Calculated properties

ordered Mg$_{0.75}$Zn$_{0.25}$Te in Cm by SCAN (remark: doubtful: it includes the strain energy of another functional's geometry) -> ΔH$_f$ -0.84 eV/atom
PtCuAl$_2$ in Fm$\bar{3}$m by r2SCAN+rVV10 -> ΔH$_f$ -0.70 eV/atom
W$_4$Se$_3$STe$_4$ in Cm by HSE06+D3(BJ) -> ΔH$_f$ -0.40 eV/atom
Ag2MnPbSe4 in I-42m by PET-OMat-S (machine-learned potential) -> ΔH$_f$ -0.26 eV/atom
TlHHfF$_6$ in P1 by r2SCAN (remark: doubtful: it includes the strain energy of another functional's geometry) -> ΔH$_f$ -3.02 eV/atom
KC$_2$S$_2$ in I4/mmm by LDA -> ΔH$_f$ -0.19 eV/atom
ScZrRuCo in P4mm by r2SCAN -> ΔH$_f$ -0.49 eV/atom
In$_3$GaN$_3$Sb in Pmm2 by optB88-vdW (remark: doubtful: it includes the strain energy of another functional's geometry) -> ΔH$_f$ 0.08 eV/atom